According to GGA-PBEsol, neutral antisite aluminum on the indium sublattice (Al_In) in rhombohedral AlInAsSb (R3m, rhombohedral) (28-atom simulation cell, with respect to the elemental phases) has a defect formation energy of -0.23 eV.

At the GGA-PBE level, a neutral nitrogen vacancy (V_N) in tetragonal ZrHfCN (P4/mmm, tetragonal) (32-atom simulation cell) shows a mean outward shift of the defect site's first shell of neighbours of 0.084 Å and a largest shift of a host atom of 0.092 Å.

According to GGA-PBE, tetragonal NiCoAl2 (P4/mmm, tetragonal) has a density of states within about 0.4 eV of the Fermi level of 0.551 states/eV per atom.

According to GGA-PBE, monoclinic ordered W0.5Mo0.5O3 (Pm, monoclinic) (remark: doubtful: it includes the strain energy of another functional's geometry) has an energy of formation of -1.98 eV/atom.

According to GGA-PBEsol, the (100) surface of tetragonal Al4CuRh (I422, tetragonal) (film 9.0 angstroms in thickness) has a density of states within about 0.2 eV of the Fermi level of 0.392 states/eV per atom.

At the optB88-vdW level, the (0001) surface of A-type Y2O3 (P-3m1) (17.4 Å film) shows a calculated smallest direct gap of 4.322 eV. Experiment gives bulk Y2O3 (Ia-3) a band gap of 5.6 eV (approximate value).

At the PET-OMAD-S (machine-learned potential) level, the (010) surface of monoclinic Nb2TaP3 (Cc, monoclinic) (film 7.0 angstroms in thickness) shows a surface energy of 2.52 J/m2.

According to GGA-PBEsol, the (010) surface of monoclinic ordered Hf0.5Ti0.5Si (P2_1/m, monoclinic) (film 7.4 angstroms in thickness) has a surface energy of 2.11 J/m2.